Computed values

compound & method & remark & result \\
\hline
one Sn atom on a freestanding ML h-BN membrane with a single B-site vacancy (V_B) & RPBE on r2SCAN+rVV10 geometries & the same calculation in r2SCAN+rVV10 missed its lab check; the path didn't fully converge & energy at the penetration transition state, referenced to the free atom -3.07 eV; transition-state energy of through-layer migration, adatom on the pristine layer as reference -3.03 eV \\
single Ga atom on freestanding pristine monolayer 1T-ZrS$_2$ & rev-vdW-DF2 on r2SCAN+rVV10 geometries & the same calculation in r2SCAN+rVV10 missed its lab check; may not be converged & energy at the penetration transition state, referenced to the free atom 1.65 eV \\
Cu adatom on porous free-standing graphene lacking one six-atom ring, the 6 dangling-bond edge atoms each capped by one H & r2SCAN+rVV10 & this method missed its lab check; the top is a crossing of two electronic states & energy at the penetration transition state, referenced to the free atom 0.06 eV; transition-state energy for passing through the sheet, relative to bulk Cu 4.20 eV; transition-state energy of through-layer migration, adatom on the pristine layer as reference 0.69 eV \\
isolated Mo atom on a suspended pristine 1H-MoSe$_2$ monolayer & rev-vdW-DF2 on r2SCAN+rVV10 geometries & the same calculation in r2SCAN+rVV10 missed its lab check & energy at the penetration transition state, referenced to the free atom -0.92 eV \\
one Mn atom on free-standing graphene with a divacancy rebuilt as three pentagons and three heptagons & r2SCAN+rVV10 & this method missed its lab check; a lower path may be missing & energy at the penetration transition state, referenced to the free atom 1.45 eV; transition-state energy for passing through the sheet, relative to bulk Mn 4.90 eV; transition-state energy of through-layer migration, adatom on the pristine layer as reference 1.86 eV \\
one Y atom on a free-standing trigonal-prismatic (1H) NbS$_2$ monolayer lacking one S atom in the upper face and the S atom directly beneath it & rev-vdW-DF2 & the same calculation in r2SCAN+rVV10 missed its lab check & energy at the penetration transition state, referenced to the free atom -4.51 eV; transition-state energy for passing through the sheet, relative to bulk Y -0.27 eV; transition-state energy of through-layer migration, adatom on the pristine layer as reference 2.69 eV \\
one In atom on free-standing pristine monolayer 1T-HfSe2 & HSE06+rVV10 on r2SCAN+rVV10 geometries & the same calculation in r2SCAN+rVV10 missed its lab check; may not be converged & energy at the penetration transition state, referenced to the free atom 2.44 eV \\
single Ta atom on suspended single-layer 1T-PtS$_2$ with one V_S in the top face & RPBE on r2SCAN+rVV10 geometries & the same calculation in r2SCAN+rVV10 missed its lab check; may not be converged & energy at the penetration transition state, referenced to the free atom -3.44 eV \\
one Re atom on a freestanding ML h-BN membrane with a tetra-vacancy (B site and its three nearest-neighbour sites empty) & HSE06+rVV10 on r2SCAN+rVV10 geometries & the same calculation in r2SCAN+rVV10 missed its lab check; the path didn't fully converge; a second code binds it more weakly & energy at the penetration transition state, referenced to the free atom -3.68 eV \\
single W atom on suspended single-layer 1T-PtSe$_2$ with one V_Se in the top face & HSE06+rVV10 on r2SCAN+rVV10 geometries & the same calculation in r2SCAN+rVV10 missed its lab check; may not be converged & energy at the penetration transition state, referenced to the free atom -2.35 eV \\
Zn adatom on porous free-standing graphene lacking one six-atom ring, the 6 dangling-bond edge atoms each capped by one F & r2SCAN+rVV10 & this method missed its lab check & energy at the penetration transition state, referenced to the free atom 2.82 eV; transition-state energy for passing through the sheet, relative to bulk Zn 4.50 eV; transition-state energy of through-layer migration, adatom on the pristine layer as reference 2.96 eV \\
Ti adatom on porous free-standing graphene lacking one six-atom ring, the 6 dangling-bond edge atoms each capped by one H & r2SCAN+rVV10 & this method missed its lab check & energy at the penetration transition state, referenced to the free atom -0.64 eV; transition-state energy for passing through the sheet, relative to bulk Ti 4.24 eV; transition-state energy of through-layer migration, adatom on the pristine layer as reference 0.86 eV \\
Mn adatom on a free-standing 1T-SnS$_2$ monolayer with a nearest-neighbour S divacancy across the layer, one vacancy in the top and one in the bottom face & HSE06+rVV10 on r2SCAN+rVV10 geometries & the same calculation in r2SCAN+rVV10 missed its lab check & energy at the penetration transition state, referenced to the free atom -1.19 eV; transition-state energy of through-layer migration, adatom on the pristine layer as reference 1.64 eV \\
one Re atom on free-standing monolayer 1T-PtSe2 with one Se vacancy in the upper face & HSE06+rVV10 on r2SCAN+rVV10 geometries & the same calculation in r2SCAN+rVV10 missed its lab check; a second code binds it more weakly & energy at the penetration transition state, referenced to the free atom -3.16 eV \\
single Re atom on freestanding monolayer 1H-MoS$_2$ with one Mo and its six coordinating S atoms removed & r2SCAN+rVV10 & this method missed its lab check; includes a lasting relaxation of the sheet; the empty opening is metastable; a second code binds it more weakly & energy at the penetration transition state, referenced to the free atom -7.40 eV \\
one bismuth atom on an unsupported InSe monolayer with one selenium vacancy on the upper side & rev-vdW-DF2 on r2SCAN+rVV10 geometries & the same calculation in r2SCAN+rVV10 missed its lab check; the path crosses beside the opening; may not be converged & energy at the penetration transition state, referenced to the free atom 0.43 eV; transition-state energy of through-layer migration, adatom on the pristine layer as reference 0.79 eV \\
one magnesium atom on an unsupported InSe monolayer with one selenium vacancy on the upper side & RPBE on r2SCAN+rVV10 geometries & the same calculation in r2SCAN+rVV10 missed its lab check & energy at the penetration transition state, referenced to the free atom 0.28 eV; transition-state energy of through-layer migration, adatom on the pristine layer as reference 0.24 eV \\
one Ti atom on free-standing monolayer 1H-MoS2 with one S vacancy in the upper face & rev-vdW-DF2 on r2SCAN+rVV10 geometries & the same calculation in r2SCAN+rVV10 missed its lab check; the top is a crossing of two electronic states & energy at the penetration transition state, referenced to the free atom -0.80 eV; transition-state energy of through-layer migration, adatom on the pristine layer as reference 1.92 eV \\
single Ir atom on suspended single-layer 1T-HfSe$_2$ with one V_Se in the top face & rev-vdW-DF2 on r2SCAN+rVV10 geometries & the same calculation in r2SCAN+rVV10 missed its lab check; may not be converged & energy at the penetration transition state, referenced to the free atom -5.71 eV; transition-state energy of through-layer migration, adatom on the pristine layer as reference -0.32 eV \\
one Pt atom on free-standing pristine monolayer 1H-MoSe2 & HSE06+rVV10 on r2SCAN+rVV10 geometries & the same calculation in r2SCAN+rVV10 missed its lab check; the top is a crossing of two electronic states & energy at the penetration transition state, referenced to the free atom -0.79 eV \\
single chlorine atom on a perfect, unsupported hexagonal SiO$_2$ double layer & rev-vdW-DF2 on r2SCAN+rVV10 geometries & r2SCAN+rVV10 missed the one such barrier measured; partly strain, at r2SCAN+rVV10's lattice constant & E$_{TS}$ for permeation (relative to the free atom) 0.36 eV; energy relative to ½ Cl2 (at the transition state for passing through) 1.77 eV \\
one Hf atom on free-standing graphene with a four-atom vacancy (one C plus its three nearest neighbours removed) whose 6 rim atoms each carry one H & HSE06+rVV10 on r2SCAN+rVV10 geometries & the same calculation in r2SCAN+rVV10 missed its lab check & energy at the penetration transition state, referenced to the free atom -3.14 eV; transition-state energy of through-layer migration, adatom on the pristine layer as reference -1.52 eV \\
one Na atom on free-standing monolayer 1H-MoS2 with two neighbouring empty S columns & HSE06+rVV10 on r2SCAN+rVV10 geometries & the same calculation in r2SCAN+rVV10 missed its lab check & energy at the penetration transition state, referenced to the free atom 0.62 eV; transition-state energy of through-layer migration, adatom on the pristine layer as reference 2.08 eV \\
Br/h-BN (one atom on a pristine free-standing monolayer) & rev-vdW-DF2 on r2SCAN+rVV10 geometries & r2SCAN+rVV10 missed the one such barrier measured; bonds of the sheet break open; partly strain, at r2SCAN+rVV10's lattice constant & E$_{TS}$ for permeation (relative to the free atom) 9.44 eV; energy relative to ½ Br2 (at the transition state for passing through) 10.67 eV \\